Computed values

With r2SCAN meta-GGA, we obtain for Sr₂As₂O₇ (space group C2/m) a splitting of the top two valence bands of 0.07 eV.